Calculated properties

formula & symmetry & case & theory & remark & result \\
\hline
hydroxylated monoclinic HfO2(-111), with 2.3 terminal OH, 2.3 bridging OH and 2.3 H2O per nm² & - & F atom (bonded to Hf of the surface; accepting an H bond from O) of reacted NF3 (split into FNO (with O from the slab, with no bond to the surface) and 2 × F (on Hf)), coverage 0.76 per nm² & HSE06 ΔSCF on r2SCAN+rVV10 geometries & its lab check passed, but had no case like this; other products may be lower & F 1s binding energy (referenced to the vacuum level of the adsorbate-free surface, calibrated to one measured line) 689.03 eV \\
HZO (HfZrO4) & Pc & H–Ti complex (H_i–Ti_Hf), polar orthorhombic phase, Hf and Zr in alternate (001) planes, charge -3, spin 1, about C1 symmetry, nucleus: O with 2 Zr at 2.12 to 2.19 Å, 1 Ti at 2.18 Å and 1 Hf at 2.19 Å, 2.18 Å from the atom with the most spin & r2SCAN on HSE06 geometries & in a test radical the isotropic part was over 25% off the all-electron value & ¹⁷O isotropic hyperfine coupling constant 0.71 MHz; ¹⁷O dipolar hyperfine coupling T (A∥ = a_iso + 2T) 0.57 MHz \\
wurtzite ZnO & P63mc & Ag on Zn's site next to Na on Zn's site, charge 0, spin 1, about Cs symmetry, nucleus: O with 3 Zn at 1.99 to 2.02 Å and 1 Ag at 2.10 Å, 2.1 Å from the atom with the most spin, mean of 2 alike & r2SCAN on HSE06 geometries & - & electric quadrupole interaction constant eQV_zz/h of O-17 -3.67 MHz; spin-up minus spin-down electron count in the atom's Voronoi cell 0.264 electrons \\
gaseous SiO & - & name: silicon monoxide & G0W0@ωB97X-D3(BJ)//ωB97X-D3(BJ) & not checked against measurements & E_B of occupied level 4 (numbered from the HOMO, degenerate levels grouped) 29.5 eV \\
IrCp(CO)2 adsorbed on Ir(111) precovered with 5.6 NH per nm² & - & 1.61 nm² cell & optB88-vdW//rev-vdW-DF2 & the same calculation in rev-vdW-DF2 missed its lab check on clean surfaces; the layer rearranges into a lower form than its reference; the layer has a lower arrangement that the search missed; the search may have missed a lower arrangement of the layer & binding energy to the surface (negative if bound) -2.42 eV \\
surface reaction SiH3Br_ads → SiH3_ads + Br_ads on tetragonal MoSi2(110) terminated by both Mo and Si atoms & - & - & harmonic transition-state theory on r2SCAN+rVV10//rev-vdW-DF2 & the same calculation in rev-vdW-DF2 missed its lab check on barriers; it probably has a faster way to split & base-10 logarithm of the forward reaction rate constant in s⁻¹ at 200 °C 11.8; base-10 logarithm of the forward reaction rate constant in s⁻¹ at 300 °C 12.0; base-10 logarithm of the forward reaction rate constant in s⁻¹ at 400 °C 12.1; log10 of the reverse reaction rate per site in s⁻¹ at unit coverages and 300 °C 10.6; reactive sticking coefficient at 300 °C (log10) 0.0 \\
gaseous Cu(thd)2 & - & name: bis(2,2,6,6-tetramethyl-3,5-heptanedionato)copper & B2GP-PLYP-D3(BJ)//ωB97X-D3(BJ) & not checked against measurements; a ground state's spin is unsure & adiabatic ionization energy (AIE) 7.66 eV \\
amorphous InGaO_x (In/Ga = 2/1) & - & In atom (bonded to 6 O; 3.57 Å from the defect) at an O vacancy (charge 0; the missing O was bonded to 4 In; nearest metals In at 1.6 Å, In at 2.2 Å, In at 2.2 Å, In at 2.6 Å and In at 3.6 Å) & HSE06 on r2SCAN geometries & such values missed their lab check, which had only other elements; a learned potential made the glass & QCC C_Q for In-115 -156 MHz \\
Si vacancy with added 3 H near the interface of SiO2 on the polar faces of 4H-SiC & - & in the 4H-SiC, 0.7 Å away from interface 1 with SiO2, Si face (0001) & r2SCAN & one site in one model; includes a wider rearrangement of the stack; its rebonding leaves an atom further out short of a bond; a broken-symmetry spin state; not checked against measurements & binding energy against dissociation into 3 free H atoms (positive = bound), with charge -1 conserved 12.05 eV \\
amorphous GaZnO_x (Ga/Zn = 1/1) & - & Ga atom (bonded to 4 O; 3.49 Å from the defect) at an O vacancy (charge +2; the missing O was bonded to 2 Ga and 1 Zn; nearest metals Ga at 2.7 Å, Ga at 3.2 Å, Ga at 3.3 Å, Zn at 3.4 Å and Ga at 3.5 Å) & HSE06 on r2SCAN geometries & such values missed their lab check; a learned potential made the glass; includes a lasting rearrangement of the glass & C_Q(⁷¹Ga) 12.9 MHz \\
ScAl & Pm-3m & Bi migration by the vacancy mechanism, on Al's site, paired with a vacancy of Al & optB86b-vdW on r2SCAN geometries & not checked against measurements; the whole cell distorts, so it may depend on the cell's size; an upper bound; activation energies built on it missed their lab check & barrier to long-range 3D migration 2.41 eV; maximum saddle-point energy of the dopant-moving jumps, with the lowest dopant–vacancy pair as zero 1.80 eV \\
vapor-phase ligand metathesis of GeCl4 with Ga(CH3)3 giving GeCl3CH3 and Ga(CH3)2Cl & - & - & ωB97M-V//ωB97X-D3(BJ) & not checked against measurements & ΔH_rxn at 298 K -100.7 kJ mol⁻¹; Gibbs free energy of reaction at 100 °C and 1 bar -105.9 kJ mol⁻¹; Gibbs free energy of reaction at 200 °C and 1 bar -107.6 kJ mol⁻¹; Gibbs free energy of reaction at 300 °C and 1 bar -109.3 kJ mol⁻¹; Gibbs free energy of reaction at 400 °C and 1 bar -111.0 kJ mol⁻¹ \\
zircon-type ZrSiO4 & - & substitutional Ta on the Si site & r2SCAN & - & closest tantalum–oxygen distance, charge state -3 1.89 Å; off-center displacement of Ta (charge state -3) 0.26 Å \\
tetragonal (P4mm) PbTiO3(001) sandwiched between short-circuited Cu(001) electrodes & - & 17 cation planes thick, TiO2-terminated, fcc Cu electrodes strained to the film, abrupt single-domain model & PBEsol on r2SCAN+rVV10 geometries & not checked against measurements; the electrode is strained by up to 8.7%; carriers spilled into the film in r2SCAN+rVV10, so barriers and fields reflect a pinned band edge, not the interface & electric field across the film thickness (negative when opposing the polarisation) -2.8 MV/cm \\
4H-SiC(000-1) slab whose top C atoms each carry one H, after adsorbing 6.1 H per nm² & - & removal of one surface atom as SiH3(g), surface area of 0.98 nm² per cell & rev-vdW-DF2//r2SCAN+rVV10 & not checked against measurements; a rebuilt layer, which a real surface needn't reach; an upper bound; on the hexagonally stacked one of this polytype's two terraces & lowest removal energy found among the sites, with any ligands supplied by the surface 3.53 eV \\
Si–N bond cleavage in Si(CH3)(NH2)2-NHSiH3 (a cluster model of SiCN) by H2F3⁻ in aqueous solution & - & plus 3 explicit H2O, etchant conc. 1 M, proceeding associatively & ωB97M-V/C-PCM//B3LYP-D4 & this method missed its lab check; probably overstates the barrier, as another protonated group would leave first; ωB97M-V's Si-N barriers are far below those from measured etch rates & free energy of activation ΔG_act (25 °C, max. rise from reactants or any prior minimum) 40.5 kJ mol⁻¹; per-bond log10 TST rate (rate in s⁻¹) for 1 M etchant at T = 25 °C 5.7 \\